Computed values

Q: What does LDA give for Sr3Ti2RuO9 (P4/mmm) (remark: doubtful: it includes the strain energy of another functional's geometry)?
A: The energy of formation is -3.14 eV per atom.